RPA@PBEsol predicts that NbCo3C4 in Pm-3m (remark: doubtful: it includes the strain energy of another functional's geometry) has a NbC–CoC mixing energy (Fm-3m endmembers as reference) of 94.41 meV atom⁻¹.